HSE06 run on LaBiO2Te (I4mm), (100) surface, d_slab = 4.0 Å finished: calculated bandgap energy = 2.28 eV
r2SCAN run on BaRu2Ge2 (Fddd), neutral Ru-on-Ge antisite, 30-atom cell finished: mean outward NN displacement Δr around the defect = -0.042 angstrom, maximum host-atom displacement Δr_max = 0.101 angstrom
PBEsol run on Au5CuSn6 intermetallic (P-31m), (11-20) surface, d_slab = 7.4 Å finished: E_surf = 0.76 J m-2
HSE06 run on Mg2Pt5Au (Pbam), neutral Mg vacancy, 32-atom cell finished: density of states within about 0.4 eV of the Fermi energy = 0.625 states/eV per atom
LDA run on Pb4F7I (Cmcm), neutral I-on-Pb antisite (8-fold site), 24-atom cell, from the pure elements (remark: doubtful: it includes the strain energy of another functional's geometry) finished: formation energy = 5.63 eV
optPBE-vdW run on Mn2Fe4PdNi5 intermetallic (P2/m), neutral missing Fe atom (VFe) (next to 2 Fe, 2 Mn and 8 Ni), 24-site supercell, all Δμ = 0 relative to the elemental phases (remark: doubtful: it includes the strain energy of another functional's geometry) finished: formation energy = 1.25 eV
vdW-DF-cx run on LaScGe2O7 (C2), neutral O interstitial, 33-atom cell, from the pure elements (remark: doubtful: it includes the strain energy of another functional's geometry) finished: formation energy = 1.02 eV
r²SCAN+D3(BJ)-ATM run on VCu2 (I4/mmm), (110) surface, 8.8 Å film finished: E_surf = 2.45 J m-2